Calculated properties

Formula	Symmetry	Theory	Real part ε1 of the complex permittivity for 633 nm light	Imaginary part of the dielectric function at 633 nm
Nb6Ta2Ti	C2/m	r²SCAN	-4.5	14